Formula, Space group, Case, Theory, Remark, Calculated band-gap energy [eV], expt.
rock-salt InSe, Fm-3m, -, rSCAN, -, 0.0, "InSe (ε and β): band gap 1.25 eV (298 K, direct, approximate)"
aluminum selenide (Al₂Se₃), Imm2, -, B3PW91, -, 2.9, "Al2Se3 (defect wurtzite, P63mc): band gap 3.1 eV (300 K)"
CuAgP₂N₄, I-4, "superlattice, 1/1 stacking", HSE06, -, 3.6, -
NbVRu₄Zn₂ intermetallic, P4/mmm, "superlattice, 1/1 stacking", r2SCAN, -, 0.0, -
Sr₃Ca₃SeTeS₄, C2, "superlattice, 2/2 stacking", M08-SO, -, 4.6, -
Ca₂Mn₂SbAsH₂, P4mm, "superlattice, 1/1 stacking", LDA, not the ground state, 0.0, -
Fe2CoAl2Ga2, Cmm2, 2 + 2 superlattice, r2SCAN, -, 0.0, -
cobalt hafnium germanide (Co₂HfGe₂), I4/mmm, -, BEEF-vdW, -, 0.0, -
NdGa2Sb, P4/mmm, -, r2SCAN, -, 0.0, -
lanthanum iridium arsenide (LaIrAs), I4₁md, -, vdW-DF-cx, -, 0.0, "band gap 0 eV (a metal, no gap)"
TlRbLi₂TeSe, P4mm, "superlattice, 1/1 stacking", r2SCAN, -, 1.6, -
palladium sulfide (Pd₃S), Cmcm, -, HISS, -, 0.0, -